tetragonal ordered Mg0.2Zn0.8Sc in P4/mmm, No. 123 by PET-OMat-S (machine-learned potential) -> lowest optical phonon at the zone centre (negative if imaginary) 64.34 cm⁻¹
tetragonal ordered Mg0.25Zn0.75Pd in P4/mmm, No. 123, neutral Pd antisite on the Zn site (site 2 of 3), 32-atom cell, from the pure elements by r2SCAN -> defect formation energy 0.29 eV
trigonal silver chromium titanium selenide (Ag2Cr2TiSe6) in P-31m, No. 162 by MACE-MPA-0 (machine-learned potential) -> shear modulus (Hill average) 9.73 GPa, Young's modulus (Hill average) 27.61 GPa, elastic constant C11 87.59 GPa, elastic constant C12 40.50 GPa, elastic constant C13 46.41 GPa, elastic constant C33 69.12 GPa
Sc5MnCu4 in P4/mmm, (110) surface, 6.7 Å film by r²SCAN+rVV10 (remark: doubtful) -> net moment 0.38 μB per atom
rhombohedral zinc copper tin oxide (ZnCuSn2O6) in R3, No. 146 by r2SCAN -> density of states within about 0.4 eV of the Fermi level 0.260 states/eV per atom, spin polarisation near the Fermi level -99.95 %, largest spin moment on one atom 0.673 μB
ZrRhAu in I4mm by PET-OMAD-S (machine-learned potential) -> shear modulus (Hill average) 35.24 GPa, Young's modulus (Hill average) 98.61 GPa, elastic constant C11 188.7 GPa, elastic constant C12 181.6 GPa, elastic constant C13 125.9 GPa, elastic constant C33 224.1 GPa
TiMoS3Te in P3m1, Bi substituting for Mo (next to 6 S), 1 in 6 by HSE06+D3(BJ) -> density of states within about 0.4 eV of the Fermi level 0.248 states/eV per atom
fluorite-type PtSn2, (110) face, 4.6 Å film by HSE06 (remark: doubtful: it includes the strain energy of another functional's geometry) -> surface energy 0.78 J/m²
tetragonal tantalum chromium tungsten nitride (Ta2CrWN2) in P4mm, No. 99 by r2SCAN -> density 14.80 g/cm³, mean distance to the nearest neighbour 2.142 Å, mean distance from Cr to its nearest neighbour 2.058 Å, mean distance from W to its nearest neighbour 2.208 Å
trigonal TiNbCAs in P-3m1, No. 164, neutral C antisite on the As site, 32-atom cell, from the pure elements by BEEF-vdW (remark: doubtful: it includes the strain energy of another functional's geometry) -> defect formation energy 2.29 eV
CaScMg4Cu4 in P-1 by HSE12s -> calculated band gap 0.00 eV
tetragonal Pd4Au3Al intermetallic in I4/mmm, No. 139, neutral Au-site vacancy (next to 4 Au and 8 Pd), 32-atom cell by r2SCAN -> mean outward shift of the defect site's first shell of neighbours -0.035 Å, largest shift of a host atom 0.052 Å
monoclinic Rb2Po3 in Cc, No. 9, neutral Rb-site vacancy (site 2 of 2), 30-atom cell by PBEsol -> mean outward shift of the defect site's first shell of neighbours 0.011 Å, largest shift of a host atom 0.448 Å
orthorhombic InAlPAs in I2_12_12_1, No. 24 by HSE06 -> calculated widest gap near the Fermi level 2.041 eV, calculated gap between filled and empty levels 2.041 eV
ZrNi6Ge6 in P-31m, neutral Zr-on-Ge antisite (site 1 of 3), 39-atom cell, from the pure elements by BEEF-vdW (remark: doubtful: it includes the strain energy of another functional's geometry) -> defect formation energy 1.23 eV
BaB6 in Pm-3m, (311) surface, 5.1 Å film by HSE12s -> electron affinity 2.81 eV
orthorhombic titanium tin nitride (Ti3SnN) in Cmcm, No. 63, neutral Sn-site vacancy, 30-atom cell, from the pure elements by HSE06 (remark: doubtful: it includes the strain energy of another functional's geometry) -> defect formation energy 2.89 eV
tetragonal Rh8Sn intermetallic in I4/mmm, No. 139 by HSEsol -> density of states within about 0.2 eV of the Fermi level 1.073 states/eV per atom
Ba2TaAs3 in Cmcm, neutral Ba vacancy, 24-atom cell by r2SCAN -> density of states within about 0.4 eV of the Fermi level 0.189 states/eV per atom
orthorhombic DyPtGa intermetallic in Pnma, No. 62 by PBEsol -> volume 19.0 Å³ per atom
SrI2 in R-3m, sheet, 3 layers by LDA -> cleavage energy 0.10 J/m²
rhombohedral Co3Cu intermetallic in R-3m, No. 166, (11-20) face, 6.1 Å film by MACE-MPA-0 (machine-learned potential) -> surface energy 2.26 J/m²
Sr2MnTeO6 in I4/m, (100) surface, 11.2 Å film by r2SCAN (remark: not the ground state) -> mean distance to the nearest neighbour 2.014 Å, distance between the film's outermost nuclei 10.35 Å, shortest distance between two atoms 1.758 Å
rhombohedral rubidium tungsten chloride (RbWCl6) in R-3m, No. 166, Mn-on-W substitution, 1 in 4 by r2SCAN -> lattice constant a 9.520 Å, lattice constant c 8.591 Å, mean distance from the doped site to its 6 nearest neighbours 2.287 Å, change in volume per atom -0.776 %
tetragonal barium magnesium germanide (BaMg2Ge2) in I4/mmm, No. 139, (100) face, 6.9 Å film by HSE03+SOC -> work function 3.53 eV
rhombohedral YSiO in R-3m, No. 166, neutral O-site vacancy, 24-atom cell by HSE06 -> calculated widest gap near the Fermi level 0.658 eV, calculated gap between filled and empty levels 0.597 eV
cubic ZrRuFeSn intermetallic in F-43m, No. 216 by HSE06 -> calculated band gap 1.27 eV
stannite-type Cu2HgSnTe4, Ge-on-Sn substitution, 1 in 4 by HSE06 (remark: doubtful: it includes the strain energy of another functional's geometry) -> substitution energy 0.41 eV
monoclinic InTe (indium(II) telluride) in C2/m, No. 12 by r²SCAN+D3(BJ) -> lattice constant a 18.41 Å, lattice constant b 4.323 Å, lattice constant c 11.05 Å
rhombohedral ordered Sn0.0625Ge0.5625Si0.375 in R3m, No. 160, neutral Si-site vacancy (site 1 of 6), 48-atom cell, from the pure elements by MACE-MPA-0 (machine-learned potential) -> defect formation energy 2.00 eV
tetragonal magnesium vanadium oxide (MgV2O4) in I4_1/amd, No. 141, Hf-on-vanadium substitution, 1 in 8 by r2SCAN -> density of states within about 0.4 eV of the Fermi level 0.270 states/eV per atom, spin polarisation near the Fermi level 44.99 %, net spin moment of the cell 3 μB, largest spin moment on one atom 1.730 μB
rhombohedral yttrium rhodium fluoride (YRhF6) in R-3, No. 148, neutral Rh-site vacancy, 32-atom cell by DD-RSH-CAM -> calculated gap between filled and empty levels 5.244 eV, net spin moment of the cell 3 μB, largest spin moment on one atom 0.879 μB